{"compound": "reaction Ru(C6H6)(chd)* → Ru(cyclo[CH2CHCHCHCHCH])(C6H6)* + H* on Ru(0001) precovered with 5.0 O per nm²", "system": "1.59 nm² cell, chd: 1,3-cyclohexadiene", "method": "harmonic transition-state theory on rev-vdW-DF2", "remark": "this method missed its lab check on clean surfaces' barriers; may be too fast, as any rise to the separated fragments isn't counted", "log10(kf/s⁻¹) at 200 °C": -0.2, "log10(kf/s⁻¹) at 300 °C": 2.0, "log10(kf/s⁻¹) at 400 °C": 3.6}
{"compound": "the reaction SiI(CH3)3* → SiI(CH3)2* + CH3* on Mo(110)", "method": "harmonic transition-state theory on r²SCAN+rVV10//rev-vdW-DF2", "remark": "the same calculation in rev-vdW-DF2 missed its lab check on barriers; the path may rise further; only an estimate, as no saddle converged; further bonds break past the saddle", "log10(kf/s⁻¹) at 200 °C": 6.5, "log10(kf/s⁻¹) at 300 °C": 7.7, "log10(kf/s⁻¹) at 400 °C": 8.5, "log10 γ at 300 °C, γ = reaction probability per gas-surface collision": 0.0}